Simulation summary

According to r2SCAN+rVV10, Pca2₁ HfO2 with Ba on 6.25% and Nb on 12.5% of the cation sites (zero stress, one Hf26Nb4Ba2O64 special quasirandom structure (SQS)) has a Bader charge of Nb (average) of 2.87 e, a Bader charge of Hf (average) of 2.72 e, a Bader charge of Ba (average) of 1.53 e and a Bader charge of O (average) of -1.33 e.